potassium palladium sulfide (K2Pd3S4) (space group #69), neutral sulfur vacancy (VS), S-rich / r2SCAN meta-GGA / formation energy: 2.0 eV
U3ZrN4 (space group Cmmm), neutral N vacancy, N-rich / r2SCAN meta-GGA / formation energy: 4.4 eV
thallium rhodium ruthenium oxide (Tl4RhRu3O14) (space group #53), neutral oxygen vacancy (VO), O-rich / r2SCAN meta-GGA / formation energy: 0.5 eV
BaAg (space group Pnma), neutral Ba vacancy, Ba-rich / r2SCAN meta-GGA / formation energy: 1.7 eV
Ca9As2Se6 (space group #162), neutral selenium vacancy (VSe), Se-rich / r2SCAN meta-GGA / formation energy: 4.8 eV
Ba4Sc7HfZr4AsS23 (space group P1), neutral S vacancy, S-rich / r2SCAN+rVV10 / formation energy: 4.1 eV
ReW2La2SrN9 (space group #2), neutral nitrogen vacancy (VN), N-rich / r2SCAN meta-GGA / formation energy: 2.1 eV
Na4GeTe4 (space group #114), neutral germanium vacancy (VGe), Ge-rich / r2SCAN+rVV10 / formation energy: 2.1 eV
Nd8Al3N6 (space group P-3m1), neutral Al vacancy, Al-rich / r2SCAN meta-GGA / formation energy: 1.0 eV
magnesium aluminum oxide (Mg8Al16O31) (space group #160), neutral aluminum vacancy (VAl), Al-rich / r2SCAN meta-GGA / formation energy: 4.3 eV
Rb6Cu3MnTa2Se4S8 (space group Fddd), neutral Cu vacancy, Cu-rich / r2SCAN meta-GGA / formation energy: 1.7 eV
potassium lithium lead oxide (K7LiPb8O12) (space group #146), neutral lead vacancy (VPb), Pb-rich / r2SCAN meta-GGA / formation energy: 2.8 eV
Ti2YCeBa2N6 (space group #2), neutral nitrogen vacancy (VN), N-rich / r2SCAN meta-GGA / formation energy: 4.1 eV
eulytite-type BGO, neutral bismuth vacancy (VBi), Bi-rich / r2SCAN meta-GGA / formation energy: 8.0 eV
hafnium nickel antimonide (Hf3Ni4Sb4) (space group #121), neutral nickel vacancy (VNi), Ni-rich / r2SCAN meta-GGA / formation energy: 1.4 eV
NiFe2P2O8 (space group #14), neutral oxygen vacancy (VO), O-rich / r2SCAN+U / formation energy: 4.9 eV
intermetallic TaPd3 (space group #194), neutral palladium vacancy (VPd), Pd-rich / DFT-LDA / formation energy: 2.5 eV
BeIn2SiO6 (space group C2), neutral O vacancy, O-rich / r2SCAN meta-GGA / formation energy: 4.4 eV
NbKTeO6 (space group #149), neutral oxygen vacancy (VO), O-rich / r2SCAN meta-GGA / formation energy: 2.2 eV
Ga2Cu2Li4Rb4Se5S3 (space group #5), neutral gallium vacancy (VGa), Ga-rich / r2SCAN meta-GGA / formation energy: 2.5 eV
Ca6Bi2S9 (space group Cmcm), neutral S vacancy, S-rich / r2SCAN+rVV10 / formation energy: 2.5 eV
π-lutetium borate, neutral lutetium vacancy (VLu), Lu-rich / r2SCAN meta-GGA / formation energy: 14.1 eV
Ca9As2S6 (space group #162), neutral sulfur vacancy (VS), S-rich / r2SCAN meta-GGA / formation energy: 5.1 eV
Li2Fe3Ir8Al3 (space group Pm-3m), neutral Fe vacancy, Fe-rich / r2SCAN meta-GGA / formation energy: 3.1 eV
BiAsO3 (space group #14), neutral bismuth vacancy (VBi), Bi-rich / r2SCAN+rVV10 / formation energy: 4.4 eV
lithium titanium nitride (Li2TiN2) (space group #51), neutral nitrogen vacancy (VN), N-rich / r2SCAN meta-GGA / formation energy: 4.3 eV
sodium strontium cobalt nitride (NaSr2CoN3) (space group #11), neutral nitrogen vacancy (VN), N-rich / r2SCAN meta-GGA / formation energy: 1.0 eV
magnesium hafnium titanium oxide (Mg2HfTiO6) (space group #146), neutral oxygen vacancy (VO), O-rich / r2SCAN+U / formation energy: 6.8 eV
scandium titanium nitride (Sc4Ti3N7) (space group #148), neutral nitrogen vacancy (VN), N-rich / r2SCAN meta-GGA / formation energy: 3.9 eV
zinc pyroarsenate (space group #43), neutral oxygen vacancy (VO), O-rich / r2SCAN meta-GGA / formation energy: 2.1 eV
Ag3Ge2Si3P6 (space group #217), neutral silver vacancy (VAg), Ag-rich / r2SCAN meta-GGA / formation energy: 0.9 eV
lithium magnesium hafnium nitride (Li2MgHf2N4) (space group #6), neutral nitrogen vacancy (VN), N-rich / r2SCAN meta-GGA / formation energy: 4.4 eV